Calculated properties

[ωB97X-D3(BJ)] metathesis reaction SiF3CH2CH3 + Zn(C2H5)2 → SiF2(CH2CH3)2 + Zn(C2H5)F in the gas phase: activation entropy at 298 K and 1 bar (from separated reactants, singlet path) = -191.1 J/(mol K), zero-point contribution to the activation enthalpy (from separated reactants, singlet path) = 2.8 kJ/mol
[DD-r2SCAN] alpha-quartz silicon(IV) oxide, Na_i-Sn_Si associate, most stable configuration of each charge state (remark: depends on the cell's size; not checked against measurements): relaxation volume (charge 0) = 42.7 Å³
[r2SCAN+rVV10] tetragonal (P42/nmc) HfO2 with Nd on 6.25% of the cation sites and compensating vacancies on 1.56% of the O sites, clamped to the polar phase's (001) plane at 0% biaxial strain, in its own lowest orientation, one quasi-random Hf30Nd2O63 cell (remark: this method missed its lab check; the tetragonal cell is distorted, and is tetragonal only on average): mean static permittivity (at fixed strain) = 29.3, static permittivity normal to the film (at fixed strain, with its fourfold axis in the film's plane) = 29.1, lowest principal static permittivity (at fixed strain) = 24.4, middle principal static permittivity (at fixed strain) = 28.7, highest principal static permittivity (at fixed strain) = 34.8
[optB88-vdW//rev-vdW-DF2] OH adsorbed on Ir(111) precovered with 7.8 CO per nm², 1.03 nm² cell (remark: the same calculation in rev-vdW-DF2 missed its lab check on clean surfaces): formation energy (against H2O(g) and H2(g)) = 0.40 eV, change in adsorption energy from the clean surface (positive if weaker) = 0.22 eV
[r2SCAN+rVV10] hydroxylated MgO(111) (13.1 bridging OH/nm²) after OH → Br exchange at 13.1 sites per nm², 0.92 nm^2 surface supercell (remark: a rebuilt layer, which a real surface needn't reach): mean Bader charge before the modification (lifted surface Mg bonded to 4 Br of the added atoms) = 1.75 e, mean Bader charge after the modification (lifted surface Mg bonded to 4 Br of the added atoms) = 1.70 e
[rev-vdW-DF2] hydroxylated α-Al2O3(0001) with a bridging OH density of 15.3 nm⁻², band of the symmetric N-C stretch of CH3 bonded to N (mixed with the bend of OH bonded to two Al; rock of CH3 bonded to N; one mode per cell) at the reacting site after the step O-H* + SiMe2(NMe2)2 → O-SiMe2(NMe2)* + HNMe2, supercell cross-section 1.4 nm² (remark: the product may have lower forms): mean length of the stretching bonds = 1.461 Å
[DD-RSH-CAM] ordered AlSb0.125As0.875 (F-43m), C_As, ordered alloy, 24g Wyckoff site, 4-fold Al coordination, average bond length 2.47 Å (remark: this method missed its lab check): highest stable charge = 0.00 e, lowest stable charge = -1 e
[HSE06 on r2SCAN geometries] AlAs (space group F-43m) doped with 3.4×10²⁰ cm⁻³ Se occupying 1.56% of the As sublattice, periodically doped with neutral impurities, r2SCAN cell parameters from before doping, excluding SOC (remark: not checked against measurements): dopant scattering potential for electrons (rms matrix element times cell volume, between states 1.11 Å⁻¹ apart and 0.00 eV from the band edge) = 82 eV Å³
[HSE] H_i near the SiO2/Si-strained Si0.5Ge0.5(001) interface, depth of 0.6 Å in amorphous SiO2 from interface 1, 2 Si neighbor(s) in charge state +1, 1 Si neighbor(s) in charge state -1 (remark: one site in one model; a metastable level; its rebonding leaves an atom further out short of a bond; this method missed its lab check; includes rebonding): mass-weighted displacement ΔQ between the charge states (+1/0) = 6.4 amu^½ Å
[ωB97M-V/SMD//B3LYP-D4] the second intermediate in the aqueous cleavage of the Si-N bond of SiF3-N(SiH3)2 (a cluster model of silicon nitride) by F⁻, 1 further explicit water, etchant at 1 mol/L, associative path; at this point: adduct: Si-N Wiberg bond order (bond to the leaving group) = 0.63, intrinsic atomic orbital charge on the central Si = 1.95 e, intrinsic atomic orbital charge on the leaving N = -1.33 e, Si-O Wiberg bond order (new bond) = 0.28
[PBEsol ΔSCF on r2SCAN+rVV10 geometries] bare Ta(110), C atom (bonded to 3 H and Si; one of 3 alike) of intact adsorbed SiMe3(NMe2), coverage 0.81 per nm² (remark: not checked against measurements; the hole is probably overscreened in this small cell; a charge-transfer final state, so the main line may lie higher): core-level C 1s binding-energy shift (relative to C bonded to 3 H and Si in gaseous SiMe3(NMe2), after adding the adsorbate-free surface's work function) = 0.37 eV
[PBE0-D3(BJ)/SMD//B3LYP-D4] rupture of the Al–O linkage of Al(OH)2(H2O)–OSi(OH)3 (a molecular model of aluminum silicate) on reaction with H3PO4 in water, extra explicit H2O: 3, etchant: 1 mol/L, path: alternative to lowest found, mechanism: metal binds incoming group first (remark: this method missed its lab check; the metal has fewer neighbors than in many solids, so may react far more easily than its film; the metal may hold too few waters; ωB97M-V's barriers on metals are below measured ones; forms with a further bridge, which can be much lower, were left out): Gibbs energy barrier at 25 °C (largest rise from the reactants or any minimum reached first) = 35.5 kJ/mol